DFT results

monoclinic HfO2 in P21/c, Ca on Hf's site next to Zr on Hf's site | HSE06 hybrid DFT | Eb for EF at midgap (positive means attraction) 0.05 eV | Eb for EF at the CBM (positive means attraction) -0.05 eV